First-principles data

Crystal, Space group, System, Functional, Remark, Wavenumber of the lowest-lying optical phonon at the Brillouin zone centre (negative if imaginary) [cm^-1]
C12H11Cl3CoN6, No. 2, -, rVV10, -, 17.61
MoPtGa, Cmmm, -, DFT-PBEsol, -, 56.91
LaFe2Si, P63/mmc, -, DFT-PBEsol, -, 45.48
Nb4Ag3Au5, No. 107, -, MACE-MPA-0 (machine-learned potential), -, 40.33
MoRuCu, No. 107, -, MACE-MPA-0 (machine-learned potential), -, 129.1
antiperovskite Ba3SnO, Pm-3m, +3% uniaxial strain along [001], DFT (r2SCAN), -, 39.88
La2NiZnO6, No. 12, -, PET-OMat-S (machine-learned potential), -, 92.32
MnCo4Pd4, No. 139, -, MACE-MPA-0 (machine-learned potential), -, 75.03
Sc3YGaN5, No. 44, -, DFT-PBEsol, -, -97.45
MgNbOsAl, No. 216, -, DFT (r2SCAN), -, 171.9
Zr3GeP, No. 63, -, PET-MAD-S 1.6 (machine-learned potential), doubtful: it relaxed to a cell whose proportions differ from the given one's by over 8%, 95.44
CsCuBr3, No. 194, -, MACE-MPA-0 (machine-learned potential), -, -50.87
CaFeCoC2, I-4m2, -, PET-OMat-S (machine-learned potential), -, 116.4
ScPt6Bi, No. 123, -, SevenNet-l3i5 (machine-learned potential), -, 55.58
TiNi5, No. 12, -, PET-OMat-S (machine-learned potential), -, 163.0
AgZn5, No. 123, -, DFT-PBEsol, -, 54.65